Computed values

| Crystal | System | Theory | Remark | Result |
|---|---|---|---|---|
| tetragonal polymorph of HfO2 (P42/nmc) with 6.25% of its cation sites taken by Si and 6.25% by Sn | stress-free, one quasi-random Hf28Si2Sn2O64 cell | PBEsol | the same calculation in r2SCAN+rVV10 missed its lab check; the tetragonal cell is distorted, and is tetragonal only on average; functionals disagree widely | mean static k value at fixed strain 23.1; lowest principal low-frequency permittivity at constant strain, electronic plus ionic 16.6; intermediate principal static dielectric constant (strain-clamped) 25.6; largest eigenvalue of the static dielectric tensor at fixed strain 27.0 |
| *CH3C + *O → *CH2C + *OH on Ir(100) | - | r2SCAN+rVV10//rev-vdW-DF2 | the same calculation in rev-vdW-DF2 missed its lab check | activation energy Ea (reference: reactants adsorbed separately) 0.96 eV |
| cubic aluminium phosphide | Au on the Al site | DD-RSH-CAM | - | maximum stable charge state, q_max 1 e; lowest stable charge state q -2 e |
| SiCl4 on Ni/Si-terminated NiSi(111) with 1.3 iPr-amd nm⁻² preadsorbed | 1.54 nm² cell, iPr-amd: N,N'-diisopropylacetamidinate | optB88-vdW//rev-vdW-DF2 | the same calculation in rev-vdW-DF2 missed its lab check on clean surfaces | E_ads (negative if bound) -0.65 eV |